First-principles data

crystal  space group  method  result
C12H11IO  #2  r2SCAN+rVV10  electron effective mass 1.90 mₑ
AlRbSi  #129  r2SCAN  mean atomic volume 27.1 Å³ per atom